{"formula": "Ni18GaO38", "sg": "R-3, #148", "xc": "r2SCAN", "remark": "the magnetic order is undecided", "largest atomic moment [μB]": 0.08, "magnetisation [T]": 0.02, "size of the spin polarisation at Fermi level [%]": 73, "lead of parallel spins over the best other order [meV per magnetic atom]": 3}
{"formula": "half-Heusler VCoSb", "xc": "r²SCAN+rVV10", "largest atomic moment [μB]": 1.50, "magnetisation [T]": 0.24, "size of the spin polarisation at Fermi level [%]": 100, "measured": "saturation moment per atom = 0.06 μB (C1_b half-Heusler)"}
{"formula": "Rh5As2", "sg": "Cmcm, #63", "xc": "r²SCAN+rVV10", "remark": "the magnetic order is undecided", "largest atomic moment [μB]": 0.20, "magnetisation [T]": 0.01, "size of the spin polarisation at Fermi level [%]": 2, "lead of parallel spins over the best other order [meV per magnetic atom]": 0.0}
{"formula": "Mn6Fe17O32", "sg": "P2/m, #10", "xc": "r²SCAN+U", "largest atomic moment [μB]": 4.14, "magnetisation [T]": 0.96, "lead of parallel spins over the best other order [meV per magnetic atom]": -169}
{"formula": "Cr2O3(PO4)", "sg": "P1, #1", "xc": "r²SCAN+U", "largest atomic moment [μB]": 2.31, "magnetisation [T]": 0.26, "lead of parallel spins over the best other order [meV per magnetic atom]": 1}
{"formula": "Al2TiS4", "sg": "R3m, #160", "xc": "r²SCAN+rVV10", "remark": "the magnetic order is undecided", "largest atomic moment [μB]": 0.83, "magnetisation [T]": 0.11, "size of the spin polarisation at Fermi level [%]": 43, "lead of parallel spins over the best other order [meV per magnetic atom]": 0.0}
{"formula": "InTiF4", "sg": "Pnma", "xc": "r²SCAN+U", "largest atomic moment [μB]": 0.70, "magnetisation [T]": 0.00, "lead of parallel spins over the best other order [meV per magnetic atom]": -9}
{"formula": "Sr3Y2Si3", "sg": "P4/mbm", "xc": "r2SCAN", "remark": "the magnetic order is undecided", "largest atomic moment [μB]": 0.08, "magnetisation [T]": 0.02, "size of the spin polarisation at Fermi level [%]": 10}